{"compound": "reaction Ir(cod)Cp(g) + 1/4 CH3OH(g) → Ir(s) + cod(g) + CpH(g) + 1/4 CO(g)", "system": "cod: 1,5-cyclooctadiene", "method": "r2SCAN+rVV10//rev-vdW-DF2", "remark": "this method missed its lab check, putting depositions too far uphill", "electronic energy of reaction [eV]": 0.37, "free energy change of the reaction at 200 °C, 1 bar of each gas [eV]": -0.61, "free energy change of the reaction at 300 °C, 1 bar of each gas [eV]": -0.81, "free energy change of the reaction at 400 °C, 1 bar of each gas [eV]": -1.00}
{"compound": "boron at the Σ3 (111) coherent twin boundary with a [1-10] tilt axis in fcc rhodium", "system": "interstitial solute, 3.2×10¹⁴ atoms/cm²", "method": "r2SCAN + Landauer transport", "remark": "this method missed its lab check on pure metals' clean boundaries; the solute hardly binds there; the solute's site lies off the boundary plane; may not be converged", "Δγ_GB (specific resistance change from the clean GB) [fΩ m²]": 0.0723, "RA product [fΩ m²]": 0.146, "average probability of electron reflection [%]": 24.4, "Landauer conductance per unit area [×10¹⁵ S/m²]": 1.673}
{"compound": "gas-phase dissociation AlMe(OH)2⁺ → Al(OH)2⁺ + CH3", "method": "ωB97M-V//ωB97X-D3(BJ)", "remark": "not checked against measurements; a structure keeps a stray imaginary mode", "fragmentation energy at 0 K [eV]": 1.09}
{"compound": "electron-impact ion-pair formation from gas-phase ReBr3 giving ReBr2⁺ and Br⁻", "method": "PBE0-D3(BJ)//ωB97X-D3(BJ)", "remark": "not checked against measurements", "0 K thermochemical threshold energy [eV]": 8.15}
{"compound": "loss of O⁻ from ClOF on gas-phase electron attachment to leave neutral ClF", "method": "r2SCAN-D4//ωB97X-D3(BJ)", "remark": "not checked against measurements", "0 K thermochemical threshold energy [eV]": 0.55}
{"compound": "nitrogen-on-oxygen substitutional defect in InGaZnO4 (amorphous, 3 K/ps cooling)", "system": "fourfold-coordinated O site, originally 1.85 Å from Ga, 1.97 and 2.14 Å from two Zn, 2.21 Å from In", "method": "DFT (r2SCAN)", "remark": "a learned potential made the glass; not checked against measurements, and a related check on crystals missed; one site in one model", "O vacancy filling energy relative to ½N2 (q = 0 empty, q = -1 filled, E_F at the CBM, negative if exothermic) [eV]": -0.11, "O vacancy filling energy relative to ½N2 (q = +2 empty, q = -1 filled, E_F at the CBM, negative if exothermic) [eV]": -0.04}
{"compound": "bond scission in a free MgH(NH2) molecule to form MgH and NH2", "method": "B2GP-PLYP-D3(BJ)//ωB97X-D3(BJ)", "remark": "not checked against measurements", "dissociation energy at 0 K [eV]": 3.58}
{"compound": "a-Si3N4 with 4.3 NH2/nm² and 4.3 NH/nm²", "system": "reaction BuCCH → C6H10* (in which the surface's Si-N bond parts; BuCCH = 1-hexyne), supercell area of 1.16 nm²", "method": "r2SCAN+rVV10", "remark": "this method missed its lab check on barriers; its edge-sharing tetrahedra may be unusually reactive; one patch of a glass that a learned potential made; the slab has a lower form", "activation barrier relative to the adsorbed state [eV]": 2.25, "transition-state energy referenced to the reactants at infinite separation [eV]": 1.45}
{"compound": "the gas-phase dissociative electron attachment e⁻ + MoCp2 → MoCp + Cp⁻", "method": "B2GP-PLYP-D3(BJ)//ωB97X-D3(BJ)", "remark": "not checked against measurements", "0 K thermochemical threshold energy [eV]": 3.86}
{"compound": "La on Si's site in a stack of amorphous SiO2 between TaN(001) electrodes with 4.0 more O per nm²", "system": "amorphous SiO2 region, 3.7 Å away from the last atomic plane of the electrode at interface 1, bonded to 4×O, 8.0×10¹³ cm⁻²", "method": "DFT-PBEsol", "remark": "one site in one model; includes another atom's leaving its site; not checked against measurements", "formation energy at the electrode's Fermi level (against double hcp La and Si) [eV]": -2.45}
{"compound": "amorphous Al2O3/amorphous InGaZnO4 heterostructure", "system": "O vacancy with added N (charge +2; spin moment 1 μB; 2.6 Å into the amorphous InGaZnO4 from the interface; nearest its centre are N at 0.0 Å, O at 1.3 Å and Ga at 1.9 Å) in a stack", "method": "PBEsol on HSE06 geometries", "remark": "atoms' shifts narrowly missed their lab check; one small model of the interface; includes a wider rearrangement of the stack; atoms move off their sites", "initial-state contribution to the defect-induced O 1s binding-energy shift ΔE_B of an individual atom 2.9 Å from the defect center (algebraically higher of 2 distinct shifts at that distance) [eV]": 0.45, "initial-state contribution to the defect-induced O 1s binding-energy shift of an atom 3.0 Å from the defect's center [eV]": 0.18, "initial-state contribution to the defect-induced O 1s binding-energy shift of an atom 3.2 Å from the defect's center [eV]": -0.04, "initial-state contribution to the defect-induced Zn 2p binding-energy shift of an atom 3.2 Å from the defect's center [eV]": 0.25, "initial-state contribution to the defect-induced O 1s binding-energy shift of an atom 3.3 Å from the defect's center [eV]": 0.39, "initial-state O 1s core-electron binding energy shift (ΔCEBE) induced by the defect on one atom lying 3.5 Å from its centre, the lower in value of 2 classes at that radius [eV]": 0.25}
{"compound": "clean Ru(0001) surface", "system": "N atom (in C6H18N3Ti; bonded to 2 C and Ti) of the adsorbed product of the step Ti(NMe2)4 → Ti(NMe2)3* + NMe2*, at a coverage of 0.99/nm²", "method": "RPBE ΔSCF on r2SCAN+rVV10 geometries", "remark": "not checked against measurements; the product may have lower forms; the hole is probably overscreened in this small cell", "N 1s binding energy shift with respect to N bound to 2 C and one Ti in gas-phase TDMAT (work function of the adsorbate-free surface added) [eV]": -0.10}
{"compound": "hexagonal GeO2", "system": "H–F complex (H_i–F_O), lowest-energy configuration for each charge state", "method": "DD-r2SCAN", "remark": "the pair may not be bound; not checked against measurements", "ΔV_rel (q = +2, E_F = E_V) [Å^3]": -4.4, "relaxation volume in charge state +2 with the Fermi level at the conduction band minimum [Å^3]": 10.7, "change in formation energy per unit tensile biaxial strain in the (001) plane for charge state +2 with the Fermi level at the valence band maximum [meV/%]": 26, "strain derivative of the defect formation energy for uniaxial stress along [100] (tensile strain positive), charge state +2, E_F at the VBM, minimum over defect orientations [meV/%]": -28, "formation energy change per unit tensile strain under [100] uniaxial stress, highest value over orientations, q = +2, E_F at the valence band maximum [meV/%]": 42}
{"compound": "first intermediate in the aqueous cleavage of the Si-N bond of SiF2-NH in the ring SiF2NH(SiH2NH)2 (a cluster model of silicon nitride) by acid hydrolysis with H3O⁺", "system": "3 further explicit waters, etchant at 1 mol/L, associative path; at this point: adduct", "method": "ωB97M-V/SMD//B3LYP-D4", "WBI of the Si–N bond to the leaving group": 0.72, "IAO net charge q(Si) of the central atom [e]": 1.90, "IAO partial charge of the leaving nitrogen atom [e]": -1.18, "Wiberg bond index of the newly formed Si–O bond": 0.58}
{"compound": "CHOH(a) → HCO(a) + H(a) on TiN(100)-N/Ti", "method": "RPBE//rev-vdW-DF2", "activation barrier relative to the adsorbed reactant [eV]": 0.56}
{"compound": "tetragonal polymorph of ZrO2 (P42/nmc) with cerium replacing 6.25% of the host cations", "system": "epitaxial constraint: polar phase (111), biaxial strain -2%, orientation of lowest energy for this phase, 1 SQS, Zr30Ce2O64", "method": "DFT-PBEsol", "remark": "the same calculation in r2SCAN+rVV10 missed its lab check", "energy relative to the polar o-phase (Pca2_1) film [meV per formula unit]": -2.6}